DFT results

HSE06 + spin-orbit coupling predicts that hole carriers in In7RhGeO8 [F-43m] has a maximum power factor divided by relaxation time at 300 K of 34 ×10¹⁰ W/(m K² s), a maximum power factor divided by relaxation time at 600 K of 41 ×10¹⁰ W/(m K² s) and a maximum power factor divided by relaxation time at 900 K of 41 ×10¹⁰ W/(m K² s).
r2SCAN + spin-orbit coupling predicts that free carriers (electrons) in C4H5AgN4S2 [P-1] has a maximum power factor divided by relaxation time at 300 K of 8.3 ×10¹⁰ W/(m K² s), a maximum power factor divided by relaxation time at 600 K of 9.7 ×10¹⁰ W/(m K² s) and a maximum power factor divided by relaxation time at 900 K of 9.1 ×10¹⁰ W/(m K² s).
HSE06 + spin-orbit coupling predicts that electrons in K3Ag3As2 [R-3m] has a maximum power factor divided by relaxation time at 300 K with a Seebeck coefficient magnitude of at least 100 μV/K of 4.4 ×10¹⁰ W/(m K² s) and a maximum power factor divided by relaxation time at 600 K with a Seebeck coefficient magnitude of at least 100 μV/K of 31 ×10¹⁰ W/(m K² s).
HSE06 + spin-orbit coupling gives holes in CaSc2Se4 [P2/m] a maximum power factor divided by relaxation time at 300 K of 4.0 ×10¹⁰ W/(m K² s), a maximum power factor divided by relaxation time at 600 K of 13 ×10¹⁰ W/(m K² s) and a maximum power factor divided by relaxation time at 900 K of 24 ×10¹⁰ W/(m K² s).